Computed values

amorphous InGaZnO_x (In/Ga/Zn molar ratio 3/1/2), O atom (bonded to 3 In and 1 Zn; 3.17 Å from the defect) at an O vacancy holding one H (charge +1; as H on metal; the missing O was bonded to 4 In; nearest metals In at 2.1 Å, In at 2.3 Å, In at 2.3 Å, In at 2.5 Å and Ga at 3.5 Å)
functional: DFT-r2SCAN
remark: such values missed their lab check; a learned potential made the glass
electric quadrupole coupling constant C_Q of the O-17 nucleus: -1.94 MHz
EFG asymmetry parameter η: 0.61

InGaZnO4 in the amorphous state, O atom (bonded to 1 In, 1 Ga and 1 Zn; 2.77 Å from the defect) at interstitial H (charge -1; as H on metal; nearest metals In at 1.8 Å, Zn at 2.0 Å, Ga at 2.9 Å, Ga at 3.0 Å and Ga at 3.2 Å)
functional: DFT-r2SCAN
remark: such values missed their lab check; a learned potential made the glass; usually not the lowest form at this charge; includes a lasting rearrangement of the glass
electric quadrupole coupling constant C_Q of the O-17 nucleus: 4.95 MHz
EFG asymmetry parameter η: 0.28

amorphous InGaZnO_x (In/Ga/Zn molar ratio 1/3/6), O atom (bonded to 1 In, 1 Ga and 1 Zn; 2.75 Å from the defect) at an O vacancy holding two H (charge +2; as one H on metal and a hydroxyl; the missing O was bonded to 1 In, 1 Ga and 2 Zn; nearest metals Ga at 1.9 Å, Zn at 2.0 Å, Zn at 2.2 Å, In at 3.1 Å and Ga at 3.5 Å)
functional: LAK on r²SCAN geometries
remark: such values missed their lab check; a learned potential made the glass
electric quadrupole coupling constant C_Q of the O-17 nucleus: 4.05 MHz

amorphous InGaZnO_x (In/Ga/Zn molar ratio 3/1/1), O atom (bonded to 4 In; 3.00 Å from the defect) at an O vacancy holding two H (charge 0; as two H on metals; the missing O was bonded to 2 In and 2 Zn; nearest metals Zn at 1.9 Å, In at 2.2 Å, Zn at 2.5 Å, In at 2.5 Å and Zn at 3.0 Å)
functional: DFT-r2SCAN
remark: such values missed their lab check; a learned potential made the glass
electric quadrupole coupling constant C_Q of the O-17 nucleus: 1.54 MHz
EFG asymmetry parameter η: 0.39

In2O3 in the amorphous state, O atom (bonded to 4 In at 2.13 to 2.52 Å), defect-free quenched configuration #4
functional: HSE06 on r²SCAN geometries
remark: such values missed their lab check; a learned potential made the glass
electric quadrupole coupling constant C_Q of the O-17 nucleus: -2.44 MHz

amorphous InGaZnO_x (In/Ga/Zn molar ratio 5/1/6), O atom (bonded to 4 In at 2.07 to 2.28 Å), defect-free quenched configuration #2
functional: r²SCAN with semicore states
remark: such values missed their lab check; a learned potential made the glass; the sign means little, as η is near 1
electric quadrupole coupling constant C_Q of the O-17 nucleus: 1.98 MHz

amorphous indium zinc oxide with an atomic In:Zn ratio of 1:5, O atom (bonded to 4 Zn; 3.59 Å from the defect) at an O vacancy holding one H (charge +1; as H on metal; the missing O was bonded to 1 In and 3 Zn; nearest metals Zn at 1.9 Å, Zn at 2.0 Å, In at 2.4 Å, Zn at 2.8 Å and Zn at 3.1 Å)
functional: HSE06 on r²SCAN geometries
remark: such values missed their lab check; a learned potential made the glass
electric quadrupole coupling constant C_Q of the O-17 nucleus: 3.23 MHz

amorphous InGaZnO_x (In/Ga/Zn molar ratio 2/2/1), O atom (bonded to 2 Ga and 1 Zn; 2.91 Å from the defect) at interstitial H (charge +1; as a hydroxyl; nearest metals Ga at 2.3 Å, Ga at 2.5 Å, Zn at 2.6 Å, In at 2.7 Å and Zn at 3.2 Å)
functional: LAK on r²SCAN geometries
remark: such values missed their lab check; a learned potential made the glass
electric quadrupole coupling constant C_Q of the O-17 nucleus: 5.43 MHz

amorphous InGaZnO_x (In/Ga/Zn molar ratio 1/4/1), O atom (bonded to 2 In and 2 Ga; to 1 In and 2 Ga without the defect; 3.28 Å from the defect) at an O vacancy holding one H (charge -1; as H on metal; the missing O was bonded to 3 Ga; nearest metals Ga at 1.8 Å, Ga at 2.0 Å, Ga at 2.3 Å, In at 2.8 Å and Ga at 2.9 Å)
functional: LAK on r²SCAN geometries
remark: such values missed their lab check; a learned potential made the glass; metals trap two of the electrons, and in HSE06 such forms are almost never as stable as charge +1; includes a lasting rearrangement of the glass
electric quadrupole coupling constant C_Q of the O-17 nucleus: 4.04 MHz

amorphous indium gallium oxide with an atomic In:Ga ratio of 3:1, O atom (of a hydroxyl; neighbours In at 2.23 Å (which has 6 O), In at 2.25 Å (6 O), In at 2.36 Å (6 O); H at 0.989 Å; 0.99 Å from the defect) at interstitial H (charge +1; as a hydroxyl; nearest metals In at 2.6 Å, In at 2.7 Å, In at 2.8 Å, In at 2.9 Å and In at 3.0 Å)
functional: DFT-r2SCAN
remark: such values missed their lab check; a learned potential made the glass; includes a lasting rearrangement of the glass
electric quadrupole coupling constant C_Q of the O-17 nucleus: -5.34 MHz
EFG asymmetry parameter η: 0.23

amorphous indium zinc oxide with an atomic In:Zn ratio of 1:3, O atom (bonded to 4 Zn; 2.64 Å from the defect) at an O vacancy (charge +2; the missing O was bonded to 1 In and 3 Zn; nearest metals Zn at 1.7 Å, In at 2.0 Å, Zn at 2.6 Å, Zn at 3.1 Å and Zn at 3.2 Å)
functional: HSE06 on r²SCAN geometries
remark: such values missed their lab check; a learned potential made the glass
electric quadrupole coupling constant C_Q of the O-17 nucleus: 1.46 MHz

amorphous InGaZnO_x (In/Ga/Zn molar ratio 1/1/2), O atom (bonded to 2 In and 2 Zn; 2.85 Å from the defect) at interstitial H (charge -1; as a hydroxyl; nearest metals Zn at 2.5 Å, Zn at 2.6 Å, Ga at 2.9 Å, In at 3.4 Å and Ga at 3.5 Å)
functional: DFT-r2SCAN
remark: such values missed their lab check; a learned potential made the glass; metals trap two of the electrons, and in HSE06 such forms are almost never as stable as charge +1
electric quadrupole coupling constant C_Q of the O-17 nucleus: 1.75 MHz
EFG asymmetry parameter η: 0.77

amorphous InGaZnO_x (In/Ga/Zn molar ratio 4/2/3), O atom (bonded to 2 In and 1 Zn; 2.85 Å from the defect) at an O vacancy holding one H (charge +1; as H on metal; the missing O was bonded to 2 In and 2 Zn; nearest metals In at 2.0 Å, Zn at 2.2 Å, In at 2.3 Å, Zn at 2.6 Å and In at 3.4 Å)
functional: LAK on r²SCAN geometries
remark: such values missed their lab check; a learned potential made the glass
electric quadrupole coupling constant C_Q of the O-17 nucleus: 5.72 MHz

amorphous InGaZnO_x (In/Ga/Zn molar ratio 1/2/1), O atom (bonded to 1 In and 3 Ga; 3.73 Å from the defect) at an O vacancy (charge 0; the missing O was bonded to 1 In and 2 Ga; nearest metals In at 1.6 Å, Ga at 1.7 Å, Ga at 2.1 Å, Ga at 3.5 Å and Ga at 3.7 Å)
functional: LAK on r²SCAN geometries
remark: such values missed their lab check; a learned potential made the glass
electric quadrupole coupling constant C_Q of the O-17 nucleus: -2.24 MHz

amorphous In-Ga-Zn oxide (In:Ga:Zn = 2:1:1), O atom (bonded to 1 In, 1 Ga and 1 Zn at 1.83 to 2.08 Å) (the higher in coupling of 2 such), defect-free, quenched sample 5
functional: HSE06 on r²SCAN geometries
remark: such values missed their lab check; a learned potential made the glass
electric quadrupole coupling constant C_Q of the O-17 nucleus: 5.52 MHz

amorphous InGaZnO_x (In/Ga/Zn molar ratio 1/3/2), O atom (bonded to 2 Ga and 1 Zn; 3.66 Å from the defect) at an O vacancy (charge 0; the missing O was bonded to 1 In, 1 Ga and 2 Zn; nearest metals Ga at 1.5 Å, Zn at 1.5 Å, Zn at 2.3 Å, In at 2.7 Å and Ga at 3.4 Å)
functional: HSE06 on r²SCAN geometries
remark: such values missed their lab check; a learned potential made the glass
electric quadrupole coupling constant C_Q of the O-17 nucleus: 4.57 MHz

amorphous InGaZnO_x (In/Ga/Zn molar ratio 5/1/3), O atom (bonded to 3 In and 1 Zn; 2.71 Å from the defect) at interstitial H (charge -1; as H on metal; nearest metals Zn at 1.7 Å, In at 1.7 Å, Zn at 2.5 Å, In at 3.1 Å and In at 3.3 Å)
functional: HSE06 on r²SCAN geometries
remark: such values missed their lab check; a learned potential made the glass; usually not the lowest form at this charge
electric quadrupole coupling constant C_Q of the O-17 nucleus: 2.41 MHz

amorphous gallium zinc oxide with an atomic Ga:Zn ratio of 2:1, O atom (bonded to 2 Ga and 1 Zn at 1.80 to 2.02 Å), defect-free quenched configuration #1
functional: DFT-r2SCAN
remark: such values missed their lab check; a learned potential made the glass
electric quadrupole coupling constant C_Q of the O-17 nucleus: 4.92 MHz
EFG asymmetry parameter η: 0.15

amorphous indium zinc oxide with an atomic In:Zn ratio of 1:1, O atom (bonded to 1 In and 3 Zn; 3.39 Å from the defect) at an O vacancy (charge 0; the missing O was bonded to 4 In; nearest metals In at 1.9 Å, In at 2.1 Å, In at 2.2 Å, In at 2.4 Å and Zn at 3.5 Å)
functional: HSE06 on r²SCAN geometries
remark: such values missed their lab check; a learned potential made the glass; it may ionize in a larger cell
electric quadrupole coupling constant C_Q of the O-17 nucleus: -1.08 MHz

Ga2O3 in the amorphous state, O atom (bonded to 3 Ga; 2.70 Å from the defect) at interstitial H (charge -1; as H on metal; nearest metals Ga at 1.6 Å, Ga at 1.9 Å, Ga at 2.8 Å, Ga at 2.9 Å and Ga at 2.9 Å)
functional: DFT-r2SCAN
remark: such values missed their lab check; a learned potential made the glass; usually not the lowest form at this charge
electric quadrupole coupling constant C_Q of the O-17 nucleus: 4.01 MHz
EFG asymmetry parameter η: 0.65

amorphous InGaZnO_x (In/Ga/Zn molar ratio 10/1/1), O atom (bonded to 2 In and 1 Ga; 2.21 Å from the defect) at interstitial H (charge +1; as a hydroxyl; nearest metals In at 2.6 Å, In at 2.6 Å, Ga at 2.7 Å, In at 3.1 Å and Zn at 3.2 Å)
functional: LAK on r²SCAN geometries
remark: such values missed their lab check; a learned potential made the glass
electric quadrupole coupling constant C_Q of the O-17 nucleus: 3.25 MHz